First-principles data

compound & space group & system & method & remark & result \\
\hline
1T-TiSe2 & P-3m1 & - & LDA & - & density of states within about 0.4 eV of the Fermi level 0.327 states/eV per atom \\
F$_3$Y & P-3m1 & - & PBE0@PBE & - & calculated band gap 10.74 eV \\
Ag$_2$F$_5$Li$_2$Na & Imm2 & - & vdW-DF & - & mean electron mass 0.56 m_e \\
HgCdSTe & P3m1 & (11-20) surface, 6.6 Å film & PBEsol & - & ionization energy 5.58 eV \\
CoSi2 & - & (111) film, about 9 Å thick & optB88-vdW & - & work function 5.09 eV \\
Au$_2$InSb(100) & P2$_1$/m & 11.2 Å film & PBE+D3(BJ) & doubtful: it includes the strain energy of another functional's geometry & surface energy 0.80 J/m2 \\
BiGaZr$_2$ & Amm2 & - & PBEsol & - & density of states within about 0.2 eV of the Fermi level 0.368 states/eV per atom; mean Fermi velocity 3.654 10⁵ m/s \\
AlB$_6$InN$_4$P$_4$ & Pm & - & PBE+D3(BJ) & doubtful: the cell and its end members may not have kept one structure & energy of mixing from InB3N2P2 and AlB3N2P2 in the P21/m structure 13.89 meV/atom \\
BP & P63/mmc & sheet, 1 layer & HSE06 & - & ionization energy 5.42 eV \\
Ga$_4$Mo$_2$Sc & I4/mmm & - & PBEsol & - & volume 16.0 Å³/atom \\
GeMoSi(110) & I4mm & 9.2 Å film & PBEsol & - & surface energy 2.17 J/m2 \\
NiSi & Pmmn & (010) surface, 4.9 Å film & BLYP & - & surface energy 1.05 J/m2 \\
ordered Hf$_{0.5}$Zr$_{0.5}$C(110) & P4/mmm & 7.0 Å film & PW91 & - & calculated band gap 0.00 eV \\
N$_3$TiZr$_2$ & P2/m & V$_\text{Ti}^{0}$, 24-atom cell, from the pure elements & PBEsol & - & defect formation energy 3.16 eV \\
NTi(001) & - & 6.4 Å film & rev-vdW-DF2 & - & density of states within about 0.2 eV of the Fermi level 0.410 states/eV per atom \\
HgLi & R-3m & - & PBEsol & - & density of states within about 0.4 eV of the Fermi level 0.331 states/eV per atom \\